Computed values

We ran G0W0 with the Bethe-Salpeter equation (from r2SCAN) on 2H-BaNiO3 (P63/mmc) and found that its lowest direct exciton energy (G0W0+BSE) is 1.73 eV and its lowest singlet exciton binding energy based on G0W0 quasiparticle energies is 1.24 eV.
We ran G0W0 with the Bethe-Salpeter equation (from r2SCAN) on YAlB2O6 (R-3, rhombohedral) and found that its lowest direct exciton energy (G0W0+BSE) is 7.52 eV and its calculated exciton binding energy included in the optical gap is 1.41 eV.
We ran G0W0 with the Bethe-Salpeter equation (from r2SCAN) on KHSeO3 (P-1) and found that its lowest direct exciton energy (G0W0+BSE) is 5.61 eV and its calculated exciton binding energy included in the optical gap is 1.94 eV.
We ran G0W0 with the Bethe-Salpeter equation (from r2SCAN) on SrBeC2N4 (I-42d, tetragonal) and found that its lowest direct exciton energy (G0W0+BSE) is 5.89 eV and its calculated exciton binding energy included in the optical gap is 1.12 eV.
When rhodium vanadate (I41md, tetragonal) is calculated with G0W0 with the Wannier-Mott model (from r2SCAN), the lowest direct exciton energy (G0W0+BSE) is 0.68 eV.
We ran G0W0 with the Bethe-Salpeter equation (from r2SCAN) on YBS3 (Pna21, orthorhombic) and found that its lowest direct exciton energy (G0W0+BSE) is 3.27 eV and its calculated exciton binding energy included in the optical gap is 0.52 eV.
We ran G0W0 with the Bethe-Salpeter equation (from r2SCAN) on cadmium dolomite (Mg0.5Cd0.5CO3) and found that its lowest direct exciton energy (G0W0+BSE) is 6.07 eV and its calculated exciton binding energy included in the optical gap is 1.64 eV.
When K2NiO3 (Pnma) is calculated with G0W0 with the Bethe-Salpeter equation (from r2SCAN), the lowest direct exciton energy (G0W0+BSE) is 1.57 eV and the lowest singlet exciton binding energy based on G0W0 quasiparticle energies is 1.72 eV.
We ran G0W0 with the Bethe-Salpeter equation (from r2SCAN) on calcium sulphate (Cmce, orthorhombic) and found that its lowest direct exciton energy (G0W0+BSE) is 9.00 eV and its calculated exciton binding energy included in the optical gap is 1.07 eV.
We ran G0W0 with the Wannier-Mott model (from r2SCAN) on Lu2BaO4 (Pnma, orthorhombic) and found that its lowest direct exciton energy (G0W0+BSE) is 5.05 eV.
When NaGaSeS (Cc) is calculated with G0W0 with the Wannier-Mott model (from r2SCAN), the lowest direct exciton energy (G0W0+BSE) is 3.79 eV.
When lithium metaborate (P212121, orthorhombic) is calculated with G0W0 with the Bethe-Salpeter equation (from r2SCAN), the lowest direct exciton energy (G0W0+BSE) is 10.43 eV and the calculated exciton binding energy included in the optical gap is 1.26 eV.